| Compound | Space group | Theory | Remark | Calculated band-gap energy [eV] |
|---|---|---|---|---|
| LaNdRhIrO6 | #146 | HSE06 | 4f levels left out | 2.42 |